DFT results

| Formula | Symmetry | System | Method | Remark | Result |
|---|---|---|---|---|---|
| host In-O bond close to the interface of an amorphous Al2O3 film on amorphous InGaZnO4 | - | 3.3 Å into the amorphous InGaZnO4 from interface 2, total charge 0, reaction: In-O + H2 → In-H + H-O | RPBE | one path at one site in one model; may include a change elsewhere in the stack; the products have a lower arrangement; not checked against measurements | reverse barrier 0.11 eV; reaction energy (final less initial state) 0.90 eV |
| α-Al2O3 | R-3c | interstitial N, charge 0, spin 1/2, about C1 symmetry | HSE | - | net spin on all the Al atoms 0.04 electrons; net spin on all the N atoms 0.48 electrons; net spin on all the O atoms 0.48 electrons |